An O-on-Se substitution in cristobalite-like GeSe₂ in I4̄2d, no. 122 (in the growth that favours it most) was studied in r2SCAN+rVV10 with HSE06 band edges, where its defect formation energy at the valence band maximum (q = 0) equals 0.71 eV and its defect formation energy at the valence band maximum (q = -2) equals 4.94 eV.